Calculations on ordered Sr0.75Ca0.25FeO3 in P4/mmm with DFT-r2SCAN yield a mean density of states in a window of roughly ±0.4 eV centred on EF of 0.177 states/eV per atom, a spin polarization near the Fermi level of 4.55 % and a maximum local spin moment of 3.232 Bohr magnetons.

Calculations on the (0001) surface of Au3Pd in P63/mmc (9.4 Å film) with r2SCAN+SOC (remark: doubtful: it includes the strain energy of another functional's geometry) yield a γ_surf of 1.1 J/m^2.

Calculations on Hf substituting for Ti (site 1 of 2) in TaTi3C4 in Cmmm (1 in 12) with DFT-r2SCAN yield a ΔE_sub of 0.1 eV.

Calculations on BaGaPd in P213 with HSE12 yield a calculated band-gap energy of 0.0 eV.